First-principles data

We ran LDA on PbAl2SnO6 (space group I-42m) and found that its formation energy is -2.3 eV atom⁻¹. When In3Ga2Sb2As3 (space group R3m) is calculated with SevenNet-0 (machine-learned potential), the formation energy is -0.2 eV atom⁻¹. When YIn2AlO6 (space group R3) is calculated with PBEsol, the formation energy is -2.4 eV atom⁻¹. We ran PBE+U on Rb2AgVO4 (space group Cmc21) and found that its formation energy is -1.9 eV atom⁻¹. We ran PBE on PbHg6S7 (space group R3m) and found that its formation energy is -0.2 eV atom⁻¹. When Cu3Te2Se (space group P-6m2) is calculated with PBEsol, the formation energy is 0.0 eV atom⁻¹. When Ga3Al3As3Bi2Sb (space group Cm) is calculated with PBE, the formation energy is -0.2 eV atom⁻¹. When Ga3PSb2 (space group P3m1) is calculated with LDA, the formation energy is -0.2 eV atom⁻¹. When NdAu2Ge2 (space group I4/mmm) is calculated with rSCAN, the formation energy is -0.6 eV atom⁻¹. When ScB2N3 (space group C2/m) is calculated with rVV10, the formation energy is -1.0 eV atom⁻¹. Experiment gives SiC (P63mc) a formation enthalpy of -66.6 kJ/mol (4H). When 4H-silicon carbide is calculated with LDA, the formation energy is -0.3 eV atom⁻¹. When PbHgSSe (space group P3m1) is calculated with PBEsol (remark: doubtful: it includes the strain energy of another functional's geometry), the formation energy is -0.2 eV atom⁻¹. We ran r2SCAN on Bi5Sb3S12 (space group Pm) and found that its formation energy is -0.4 eV atom⁻¹. When HfSeN2S (space group I-4m2) is calculated with PBEsol (remark: doubtful), the formation energy is -0.2 eV atom⁻¹. When Pb2ZrTiO6 (space group R3m) is calculated with PBE (remark: doubtful: it includes the strain energy of another functional's geometry), the formation energy is -2.4 eV atom⁻¹. When KNbCl6 (potassium hexachloroniobate(V)) (space group P21) is calculated with PBE+D3(BJ), the formation energy is -1.6 eV atom⁻¹.